First-principles data

Crystal; Space group; System; Functional; Remark; Result
cubic Fe11Si5; No. 221; substitutional ruthenium impurity at the iron site (next to 3 Fe and 5 Si), 1/22 substitution; r2SCAN; doubtful; "a-axis lattice constant 5.619 Å; mean dopant-site bond length (CN = 8) 2.478 Å; relative change in volume per atom 4.545 %"
monoclinic CoTeI; No. 11; sheet, thickness 1 layer; TASK; -; EA 3.9 eV